1. Ru monomer on Cu(100) with a quarter of the first-layer atoms replaced by Ga: PBEsol (remark: the same calculation in r2SCAN+rVV10 missed its lab check on metal adatoms; the added element's arrangement is assumed) E<sub>b</sub> of the adatom relative to the free atom (negative = bound) -4.747 eV
2. lone Ge adatom on H/Si(111) with every first-layer Si atom bearing one H: PBEsol (remark: not checked against measurements; it has partly or wholly broken a bond of the surface) E<sub>b</sub> of the adatom relative to the free atom (negative = bound) -2.307 eV
3. Ta adatom on Co(0001): r2SCAN+rVV10 (remark: this method missed its lab check on metal adatoms) E<sub>b</sub> of the adatom relative to the free atom (negative = bound) -6.568 eV
4. single cobalt adatom on the (0001) surface of ruthenium with quarter-monolayer sulfur coverage: PBEsol (remark: the same calculation in r2SCAN+rVV10 missed its lab check on metal adatoms; the added element's arrangement is assumed) E<sub>b</sub> of the adatom relative to the free atom (negative = bound) -4.616 eV
5. Cu adatom on pseudomorphic 2 ML Nb/W(110): RPBE (remark: the same calculation in r2SCAN+rVV10 missed its lab check on metal adatoms; the added element's arrangement is assumed) E<sub>b</sub> of the adatom relative to the free atom (negative = bound) -2.998 eV
6. O adatom on Pd(111): r2SCAN+rVV10 (remark: not checked against measurements; the slab's magnetism may be an artefact) E<sub>b</sub> of the adatom relative to the free atom (negative = bound) -4.280 eV
7. individual Mo adatom on a one-atom-thick Ta overlayer lattice-matched to its Mo(110) substrate: r2SCAN+rVV10 (remark: this method missed its lab check on metal adatoms; the added element's arrangement is assumed) E<sub>b</sub> of the adatom relative to the free atom (negative = bound) -4.279 eV
8. single Cu adatom on clean AlN(10-10): r2SCAN+rVV10 (remark: this method missed its lab check on metal adatoms) E<sub>b</sub> of the adatom relative to the free atom (negative = bound) -2.494 eV
9. Mo monomer on Ta(110) with a quarter of the first-layer atoms replaced by Pt: RPBE (remark: the same calculation in r2SCAN+rVV10 missed its lab check on metal adatoms; the added element's arrangement is assumed) E<sub>b</sub> of the adatom relative to the free atom (negative = bound) -4.560 eV
10. a single Rh adatom on Rh(111) with Pb in a quarter of its top layer: PBEsol (remark: the same calculation in r2SCAN+rVV10 missed its lab check on metal adatoms; the added element's arrangement is assumed) E<sub>b</sub> of the adatom relative to the free atom (negative = bound) -4.804 eV
11. single Ru adatom on Ir(111) covered by one pseudomorphic Pt layer: r2SCAN+rVV10 (remark: this method missed its lab check on metal adatoms; the added element's arrangement is assumed) E<sub>b</sub> of the adatom relative to the free atom (negative = bound) -4.042 eV
12. Mo adatom on Re(0001): PBEsol (remark: the same calculation in r2SCAN+rVV10 missed its lab check on metal adatoms) E<sub>b</sub> of the adatom relative to the free atom (negative = bound) -5.744 eV